* Ho-Pt compound HoPt (Pnma, no. 62): r²SCAN plasma energy ħω_p 4.1 eV, root-mean-square Fermi velocity 0.51 ×10⁶ m/s, logarithmic moment ωln of the Eliashberg function 9.4 meV, root-mean-square phonon energy ħω_2 weighted by electron–phonon coupling 11 meV, electron-phonon coupling constant λ times mean square phonon energy 34 meV², phonon energy at which the cumulative electron-phonon coupling λ(ω) reaches half its total 10 meV
* Ag-Au-Zn compound AgAuZn2 (Fm-3m, no. 225): PBEsol with spin–orbit coupling plasma energy ħω_p 9.0 eV, root-mean-square Fermi velocity 1.39 ×10⁶ m/s, DOS at EF summed over both spin channels 0.24 per eV per atom, dimensionless electron–phonon coupling (EPC) strength λ 0.45, electron–phonon transport coupling constant λtr 0.50, phonon energy at 50% of the integrated transport EPC strength λtr 6.9 meV